Simulation summary

amorphous InGaZnO4, O atom (bonded to 4 In; 3.88 Å from the defect) at interstitial H (charge -1; as a hydroxyl; nearest metals Ga at 2.5 Å, In at 2.6 Å, Zn at 2.8 Å, Zn at 2.9 Å and In at 3.1 Å) by r2SCAN (remark: such values missed their lab check; a learned potential made the glass; it may ionize in a larger cell; metals trap two of the electrons, and in HSE06 such forms are almost never as stable as charge +1) -> oxygen-17 quadrupolar coupling C_Q 2.41 MHz, electric field gradient asymmetry parameter 0.71